crystal	symmetry	case	method	mean density of states in a window of roughly ±0.2 eV centred on EF [states/eV per atom]	near-EF spin polarization [%]	highest spin moment of any atom [μ_B]
CrRh2Te4	C2/m	(110) surface, 11.3 Å film	HSE06 hybrid DFT	0.215	75.60	3.649